Q: What does PBEsol give for the (100) surface of Ti2NiZn5 (I4/mmm) (5.7 Å film)?
A: The mean distance to the nearest neighbour is 2.547 Å, the distance between the film's outermost nuclei is 3.996 Å and the shortest distance between two atoms is 2.442 Å.

Task: estimate the r2SCAN result for a (101)-oriented surface of Mg4ZrAg5 (P4/mmm, no. 123) (12.4 Å film).
Answer: mean distance to the nearest neighbour 2.827 Å, distance between the film's outermost nuclei 12.24 Å and shortest distance between two atoms 2.777 Å

Task: estimate the r2SCAN result for a (110)-oriented surface of ThNiPb (F-43m, no. 216) (7.0 Å film).
Answer: mean distance to the nearest neighbour 2.745 Å, distance between the film's outermost nuclei 4.964 Å and shortest distance between two atoms 2.637 Å

Task: estimate the r²SCAN+rVV10 result for an isolated sheet of silicon monotelluride (P-3m1, no. 164) (1 layer).
Answer: mean distance to the nearest neighbour 2.669 Å, height between the outermost atoms 4.474 Å and lattice constant a 3.857 Å

Task: estimate the HSE06 result for a (010)-oriented surface of Cs2In2As2O (C2/m, no. 12) (8.7 Å film).
Answer: mean distance to the nearest neighbour 2.505 Å, distance between the film's outermost nuclei 6.823 Å and shortest distance between two atoms 2.017 Å

Task: estimate the r2SCAN result for a (110)-oriented surface of La2PdAs (Cmcm, no. 63) (8.1 Å film).
Answer: mean distance to the nearest neighbour 2.904 Å, distance between the film's outermost nuclei 7.032 Å and shortest distance between two atoms 2.867 Å

Q: What does r2SCAN give for a (11-20)-oriented surface of K2AlF6 (P-3m1, no. 164) (11.2 Å film)?
A: The mean distance to the nearest neighbour is 1.993 Å, the distance between the film's outermost nuclei is 10.72 Å and the shortest distance between two atoms is 1.786 Å.

Q: What does r2SCAN give for a (001)-oriented surface of NaCl-type thorium mononitride (15.4 Å film)?
A: The mean distance to the nearest neighbour is 2.477 Å, the distance between the film's outermost nuclei is 12.74 Å and the shortest distance between two atoms is 2.378 Å.

Q: What does r2SCAN give for a (110)-oriented surface of anatase hafnium dioxide (7.0 Å film)?
A: The mean distance to the nearest neighbour is 1.978 Å, the distance between the film's outermost nuclei is 5.823 Å and the shortest distance between two atoms is 1.921 Å.

Q: What does HSE06 give for a (010)-oriented surface of Cs2WO2F4 (C2/m, no. 12) (12.3 Å film)?
A: The mean distance to the nearest neighbour is 2.122 Å, the distance between the film's outermost nuclei is 11.91 Å and the shortest distance between two atoms is 1.796 Å.

Q: What does r2SCAN give for a (100)-oriented surface of AuCuZn2 (Pmmn, no. 59) (6.6 Å film)?
A: The mean distance to the nearest neighbour is 2.624 Å, the distance between the film's outermost nuclei is 4.610 Å and the shortest distance between two atoms is 2.602 Å.

Q: What does HSE06 give for a (010)-oriented surface of Bi2InS4I (C2/m, no. 12) (3.9 Å film)?
A: The mean distance to the nearest neighbour is 2.564 Å, the distance between the film's outermost nuclei is 3.045 Å and the shortest distance between two atoms is 2.450 Å.